Calculated properties

compound  symmetry  method  remark  Pugh's ductility index (B/G)  vl [km/s]  vt [km/s]  average speed of sound [km/s]  Debye temperature TD [K]  minimal lattice thermal conductivity (k_min) [W m-1 K-1]
Ca3Ag2Au2  Cmmm  DFT (r2SCAN)  metallic, and in good metals electrons carry most of the heat  3.70  3.01  1.34  1.52  156  0.38
Y2Pt9Ga  P4/mmm  DFT (r2SCAN)  metallic, and in good metals electrons carry most of the heat  2.93  4.16  2.01  2.26  265  0.70
Y7Zn3  Amm2  DFT (r2SCAN)  metallic, and in good metals electrons carry most of the heat  2.23  3.87  2.05  2.29  228  0.50
SrCaMgAg  F-43m  DFT (r2SCAN)  metallic, and in good metals electrons carry most of the heat  2.71  3.37  1.67  1.88  179  0.38